Simulation summary

ZnOs2O6 in P42/mnm (couplings: orders-hse06, transition: Néel, kelvin: 300) was studied in HSE06 fit to orders, Monte Carlo (remark: classical, and 1330 K with the quantum factor), where its Néel temperature from HSE06 energy mapping equals 798 K.
Within r2SCAN+U, sigma-dinickel diphosphate in No. 14 is found to have a modulus of rigidity (G) of 73 GPa and a Young's modulus of elasticity of 186 GPa.
Within r²SCAN, MgVSiO4 in No. 63 is found to have a magnetic moment per atom of 0.0 μB per atom.
Sr2PbHf6O16 in No. 148 was studied in HSE06, where its computed min. direct gap equals 4.85 eV, its computed band gap in the presence of spin-orbit coupling equals 4.74 eV, its density ρ equals 8.96 g/cm^3 and its energy relative to competing phases equals 7 meV/atom.
Within r²SCAN, TiCo8 in No. 139 is found to have a ΔHf of 0.0 eV/atom.
The (310) surface plane of nickel monophosphide in No. 36 (spin-unpolarized) was studied in r²SCAN, where its vacuum work function equals 5.3 eV.
Ca2Cu2Te3 in No. 12 (spin-unpolarized) was studied in r²SCAN, where its computed min. direct gap equals 0.16 eV.
Within r2SCAN+U, iron monoxide in No. 15 is found to have a bulk modulus B0 of 162 GPa. When FeO (Fm-3m) is measured, the bulk modulus is 154 GPa (298 K, isothermal).